r²SCAN+rVV10 predicts that neodymium diselenide (P2₁/c) has a nearest neighbours (Se–Se) of 2.50 Å and a nearest neighbours (Nd–Se) of 2.98 Å.